We ran HSE06 hybrid DFT on the F(i)-H(i) associate in m-zirconia (most stable configuration of each charge state) (remark: not checked against measurements) and found that its lowest principal value of the elastic dipole (positive if it expands the crystal) (charge 0) is -0.1 eV, its middle principal value of the elastic dipole (positive if it expands the crystal) (charge 0) is 7.4 eV and its highest principal value of the elastic dipole (positive if it expands the crystal) (charge 0) is 8.0 eV.

We ran HSE06 hybrid DFT on the Sb(Al) defect in corundum (alumina) (most stable configuration of each charge state) (remark: not checked against measurements) and found that its lowest principal value of the elastic dipole (positive if it expands the crystal) (charge +2, Fermi level at the valence band top) is 9.7 eV, its middle principal value of the elastic dipole (positive if it expands the crystal) (charge +2, Fermi level at the valence band top) is 9.7 eV and its highest principal value of the elastic dipole (positive if it expands the crystal) (charge +2, Fermi level at the valence band top) is 24.8 eV.

When Sc on Al's site next to a vacancy of Al in wurtzite AlN [P63mc] (in the lowest form on its migration path) is calculated with r2SCAN meta-GGA (remark: a rival form or path lies close; not checked against measurements), the lowest principal value of the elastic dipole (positive if it expands the crystal) (charge -3, Fermi level at the valence band top) is -15.0 eV, the middle principal value of the elastic dipole (positive if it expands the crystal) (charge -3, Fermi level at the valence band top) is 32.8 eV and the highest principal value of the elastic dipole (positive if it expands the crystal) (charge -3, Fermi level at the valence band top) is 35.2 eV.

We ran DD-r2SCAN on the O(i) defect in beta-silicon nitride [P63/m] (most stable configuration of each charge state) (remark: a doubtful state; not checked against measurements) and found that its lowest principal value of the elastic dipole (positive if it expands the crystal) (charge -2, Fermi level at the valence band top) is -1.3 eV, its middle principal value of the elastic dipole (positive if it expands the crystal) (charge -2, Fermi level at the valence band top) is 3.1 eV and its highest principal value of the elastic dipole (positive if it expands the crystal) (charge -2, Fermi level at the valence band top) is 16.6 eV.

We ran GGA-PBEsol on the Mg(i) defect in zircon-type ZrSiO4 (most stable configuration on the diffusion path) (remark: not checked against measurements) and found that its lowest principal value of the elastic dipole (positive if it expands the crystal) (charge +2, Fermi level at the valence band top) is 6.2 eV, its middle principal value of the elastic dipole (positive if it expands the crystal) (charge +2, Fermi level at the valence band top) is 9.2 eV and its highest principal value of the elastic dipole (positive if it expands the crystal) (charge +2, Fermi level at the valence band top) is 16.5 eV.

We ran r2SCAN meta-GGA on Tc on Si's site in diamond cubic Si [Fd-3m] (in its lowest form at each charge) and found that its lowest principal value of the elastic dipole (positive if it expands the crystal) (charge 0) is 0.2 eV, its middle principal value of the elastic dipole (positive if it expands the crystal) (charge 0) is 0.2 eV and its highest principal value of the elastic dipole (positive if it expands the crystal) (charge 0) is 1.5 eV.

We ran HSE06 hybrid DFT on the Se(Si)-V(Si) associate in 4H-silicon carbide (most stable configuration on the diffusion path) (remark: a rival form or path lies close; the supercell may bias an open shell's anisotropy; not checked against measurements) and found that its lowest principal value of the elastic dipole (positive if it expands the crystal) (charge +1, Fermi level at the valence band top) is -26.1 eV, its middle principal value of the elastic dipole (positive if it expands the crystal) (charge +1, Fermi level at the valence band top) is -3.8 eV and its highest principal value of the elastic dipole (positive if it expands the crystal) (charge +1, Fermi level at the valence band top) is 4.7 eV.

We ran HSE06 hybrid DFT on the Al(Y) defect in bixbyite yttrium oxide (most stable configuration of each charge state) (remark: the supercell may bias an open shell's anisotropy; not checked against measurements) and found that its lowest principal value of the elastic dipole (positive if it expands the crystal) (charge +1, Fermi level at the valence band top) is -12.4 eV, its middle principal value of the elastic dipole (positive if it expands the crystal) (charge +1, Fermi level at the valence band top) is -11.1 eV and its highest principal value of the elastic dipole (positive if it expands the crystal) (charge +1, Fermi level at the valence band top) is -8.0 eV.

We ran RPBE on the Al(Ti) defect in C54 titanium disilicide (remark: not checked against measurements) and found that its lowest principal value of the elastic dipole (positive if it expands the crystal) is -1.1 eV, its middle principal value of the elastic dipole (positive if it expands the crystal) is 1.7 eV and its highest principal value of the elastic dipole (positive if it expands the crystal) is 4.0 eV.

When the C(i) defect in tantalum (Ta) [Im-3m] (most stable configuration on the diffusion path) is calculated with RPBE (remark: the same calculation in PBEsol missed its lab check), the lowest principal value of the elastic dipole (positive if it expands the crystal) is 6.5 eV, the middle principal value of the elastic dipole (positive if it expands the crystal) is 6.5 eV and the highest principal value of the elastic dipole (positive if it expands the crystal) is 15.0 eV.

When the C(O)-Si(Hf) associate in HZO (HfZrO4) [Pc] (alloy with ordered site occupancies, energetically preferred defect structure taken separately for each charge) is calculated with DD-r2SCAN (remark: not checked against measurements), the lowest principal value of the elastic dipole (positive if it expands the crystal) (charge +2, Fermi level at the valence band top) is -12.8 eV, the middle principal value of the elastic dipole (positive if it expands the crystal) (charge +2, Fermi level at the valence band top) is -1.4 eV and the highest principal value of the elastic dipole (positive if it expands the crystal) (charge +2, Fermi level at the valence band top) is 2.6 eV.

When the Pd(i) defect in monoclinic hafnium oxide [P21/c] (most stable configuration on the diffusion path) is calculated with GGA-PBEsol (remark: not checked against measurements), the lowest principal value of the elastic dipole (positive if it expands the crystal) (charge +2, Fermi level at the valence band top) is 6.2 eV, the middle principal value of the elastic dipole (positive if it expands the crystal) (charge +2, Fermi level at the valence band top) is 15.1 eV and the highest principal value of the elastic dipole (positive if it expands the crystal) (charge +2, Fermi level at the valence band top) is 15.2 eV.